Simulation summary

* hydroxylated α-cristobalite SiO$_2$(101) (single silanols, 4.9 OH/nm²), reaction O-Si(OEt)3* + H2O2 → O-Si(OEt)2(OOH)* + EtOH (co-reactant's ligand exchange; following O-H* + Si(OEt)4 → O-Si(OEt)3* + EtOH; the grafted Si is bonded to one O of the surface), calculated in a cell of 1.63 square nanometers: RPBE//r2SCAN+rVV10 (remark: not checked against measurements) E$_{ads}$ before reaction (negative = bound) -0.10 eV, net energy change from isolated reactants to isolated products 0.09 eV, reaction energy at the best site found, after byproduct desorption and relative to the separated reactants -0.06 eV, ΔE (separated reactants → adsorbed products, before desorption) -0.10 eV, desorption energy E$_{des}$ of the gaseous product 0.19 eV